{"compound": "tetragonal magnesium cadmium telluride MgCdTe2", "space_group": "P-4m2", "system": "uniaxial strain ∥ [001]: +1.2%", "method": "SevenNet-l3i5 (machine-learned potential)", "lowest zone-center optical phonon frequency (negative if imaginary) [cm⁻¹]": 36.96}
{"compound": "CdI2-type tin(IV) selenide", "system": "uniaxial ε_[11-20] = +2.25%, ε⊥ = 0", "method": "revPBE+D3(BJ)", "lowest zone-center optical phonon frequency (negative if imaginary) [cm⁻¹]": 131.9}
{"compound": "cubic platinum lithium silicide PtLiSi", "space_group": "F-43m", "method": "AM05", "lowest zone-center optical phonon frequency (negative if imaginary) [cm⁻¹]": 263.8}
{"compound": "trigonal barium beryllium selenide BaBeSe2", "space_group": "P3m1", "method": "PET-OMat-S+D3(BJ) (machine-learned potential)", "lowest zone-center optical phonon frequency (negative if imaginary) [cm⁻¹]": 19.11}